Computed values

HSE06 on r2SCAN geometries predicts that a Zn atom (bonded to 4 O; 2.69 Å from the defect) at an O vacancy (charge 0; the missing O was bonded to 2 In and 1 Zn; nearest metals Zn at 1.7 Å, In at 1.8 Å, In at 2.2 Å, Zn at 2.7 Å and Zn at 3.1 Å) in a-InGaZnO4 (remark: such values missed their lab check; a learned potential made the glass) has a ⁶⁷Zn quadrupole coupling constant (C_Q) of 24.8 MHz.
ωB97M-V/C-PCM//B3LYP-D4 with no outer waters gives [Ru(H2O)6]³⁺(aq) + C4H4O4²⁻(aq) ⇌ [Ru(C4H5O4)(OH)(H2O)4]⁺(aq) + H2O (ligand, in any protonation state: succinate) (remark: the same calculation in ωB97M-V/SMD missed its lab check) a log10 K_assoc at T = 25 °C of 46.1.